hexagonal zirconium disulfide (P6_3mc, no. 186) (on the lattice of ZrSe2) was studied in HSE06+D3(BJ), where its calculated smallest direct gap equals 2.454 eV, its shear modulus (Hill average) equals 18.63 GPa, its Young's modulus (Hill average) equals 43.38 GPa, its elastic constant C11 equals 120.4 GPa, its elastic constant C12 equals 17.16 GPa and its elastic constant C13 equals -0.28 GPa.